DFT results

Mg3ZrAg2 [P4/mmm]
functional: r2SCAN
electrons per atom (filled shells, Zr 4d): 3.5
band centre from the Fermi level (filled shells, Zr 4d): -1.23 eV
electrons per atom (filled shells, Ag 4d): 9.9
band centre from the Fermi level (filled shells, Ag 4d): -5.35 eV

MnFe(BO3)2 [P-1]
functional: r²SCAN+U
electrons per atom (filled shells, O 2p): 5.0
band centre from the valence band top (filled shells, O 2p): -4.03 eV

PaAcSr2Sb4 [P2/m]
functional: r²SCAN+rVV10
electrons per atom (filled shells, Ac 6d): 2.1
electrons per atom (filled shells, Ac 5f): 0.4
band centre from the valence band top (filled shells, Ac 5f): -2.36 eV
electrons per atom (filled shells, Pa 6d): 2.9
electrons per atom (filled shells, Pa 5f): 1.6
band centre from the valence band top (filled shells, Pa 5f): -0.91 eV

GaPtRhZr [I-4m2]
functional: r2SCAN
electrons per atom (filled shells, Zr 4d): 3.0
band centre from the Fermi level (filled shells, Zr 4d): -3.52 eV
electrons per atom (filled shells, Rh 4d): 8.3
band centre from the Fermi level (filled shells, Rh 4d): -3.06 eV
electrons per atom (filled shells, Pt 5d): 8.9
band centre from the Fermi level (filled shells, Pt 5d): -4.37 eV